DFT results

amorphous-phase InGaZnO4, O atom (of a hydroxyl; neighbours Zn at 1.93 Å (which has 4 O), In at 2.13 Å (6 O), Zn at 2.17 Å (5 O); H at 0.979 Å; 0.98 Å from the defect) at interstitial H (charge +1; as a hydroxyl; nearest metals Zn at 2.2 Å, Zn at 2.4 Å, In at 2.5 Å, Ga at 2.7 Å and Ga at 2.8 Å), broadening of 1 eV, energy axis shifted so the ZnO peak matches experiment by LAK with a full core hole on r²SCAN geometries (remark: not checked against measurements; a learned potential made the glass) => X-ray absorption cross section at the single peak of the oxygen K edge 1.25 Mb